First-principles data

Ca<sub>5</sub>Ir (Pnma)
functional: DFT (r2SCAN)
ΔE<sub>f</sub>: -0.2 eV per atom

Zr<sub>4</sub>Ir<sub>3</sub> (R-3m)
functional: DFT (r2SCAN)
Fermi-level DOS projected onto Zr 4d orbitals (per eV per Zr atom): 0.59
Fermi-level DOS projected onto Ir 5d orbitals (per eV per Ir atom): 0.33

La<sub>6</sub>GeSe<sub>5</sub> (C2/m)
functional: r²SCAN+rVV10
barycentre of the filled part of the Ge 4p band referenced to the Fermi energy: -1.68 eV
4p orbital population per Se atom (occupied states): 4.5
barycentre of the filled part of the Se 4p band referenced to the Fermi energy: -4.32 eV

ScNi<sub>2</sub>Cu<sub>3</sub> (P6/mmm)
functional: DFT (r2SCAN)
3d orbital population per Sc atom (occupied states): 1.8
barycentre of the filled part of the Sc 3d band referenced to the Fermi energy: -2.47 eV
3d orbital population per Ni atom (occupied states): 9.0
barycentre of the filled part of the Ni 3d band referenced to the Fermi energy: -1.67 eV
3d orbital population per Cu atom (occupied states): 9.7
barycentre of the filled part of the Cu 3d band referenced to the Fermi energy: -3.34 eV

BaThV<sub>2</sub>O<sub>8</sub> (P-3m1)
functional: DFT (r2SCAN)
V/N: 18 Å3/atom

LaPt<sub>4</sub>GaAl<sub>2</sub> (R-3m)
functional: DFT (r2SCAN)
ρλ figure of merit along the worst transport axis: 54.9 ×10⁻¹⁶ Ω m²

Ni<sub>2</sub>NbSn (P6<sub>3</sub>/mmc)
functional: DFT (r2SCAN)
abs. cross section per particle volume (small sphere in water, 400–700 nm): 8.8 μm²/μm³
abs. cross section per particle volume (small sphere in water, 700–1350 nm): 3.3 μm²/μm³

CaMg<sub>2</sub>Pt (Pnma)
functional: DFT (r2SCAN)
remark: metallic, and in good metals electrons carry most of the heat
bulk modulus divided by modulus of rigidity: 2.35
longitudinal wave speed c<sub>L</sub>: 4.23 km/s
v<sub>t</sub>: 2.20 km/s
mean acoustic wave velocity: 2.47 km/s
Θ<sub>D</sub>: 261 K
lower limit of lattice thermal conductivity: 0.61 W m-1 K-1

EuBi<sub>2</sub>O<sub>4</sub>At (P4/mmm)
functional: DFT (r2SCAN)
Bi–O nearest-neighbor distance: 2.25 angstrom
Eu–O nearest-neighbor distance: 2.44 angstrom
Bi–At nearest-neighbor distance: 3.74 angstrom

C<sub>6</sub>H<sub>4</sub>CuN<sub>2</sub>O<sub>10</sub> (C2/c)
functional: r²SCAN+rVV10
magnetization M: 0.0 μ_B/atom

Sc<sub>5</sub>Ni<sub>2</sub> (Ibam)
functional: DFT (r2SCAN)
nickel electric field gradient (V<sub>zz</sub>): 5.20 ×10²¹ V/m²
Ni-site field-gradient asymmetry parameter: 0.19
abs(C<sub>Q</sub>) for Ni: 20.4 MHz
maximum nickel nuclear quadrupole resonance (NQR) frequency: 10.3 MHz

LiTlNbCl<sub>6</sub> (P-31c)
functional: r²SCAN+rVV10
effective density of states at the valence band edge at 300 K: 7.3e+20 cm⁻³
energy offset ΔE to the next same-spin valence band: 0.00 eV
splitting between the highest spin-up and highest spin-down valence states: 1.60 eV